Calculated properties

* rhombohedral Cr₂GaC in R3̄m, rhombohedral: r²SCAN optical reflectivity R at 450 nm 47 %, optical reflectivity R at 550 nm 51 %, optical reflectivity R at 633 nm 56 %, optical reflectivity R at 650 nm 57 %
* tetragonal Nb₃Ag₂ in I4/mmm, tetragonal: r²SCAN optical reflectivity R at 450 nm 59 %, optical reflectivity R at 550 nm 57 %, optical reflectivity R at 633 nm 59 %, optical reflectivity R at 650 nm 59 %
* hexagonal ScNi₂In in P6₃/mmc, hexagonal: r²SCAN optical reflectivity R at 450 nm 45 %, optical reflectivity R at 550 nm 39 %, optical reflectivity R at 633 nm 52 %, optical reflectivity R at 650 nm 54 %
* delafossite EuCuO₂: r2SCAN+U optical reflectivity R at 450 nm 14 %, optical reflectivity R at 550 nm 10 %, optical reflectivity R at 633 nm 9 %, optical reflectivity R at 650 nm 10 %